Simulation summary

formula  system  method  remark  stable charge state q at EF = EV (In0.5Ga0.5As) [e]  charge state with the lowest formation energy for EF at the CBM of In0.5Ga0.5As [e]
As substituting for Ga near the pseudomorphic In0.5Ga0.5As/InP(001) interface  in In0.5Ga0.5As, 2.3 Å from interface 1, bonded to 4 As atoms  TASK  one site in one model; shallow levels aren't counted  2  0.00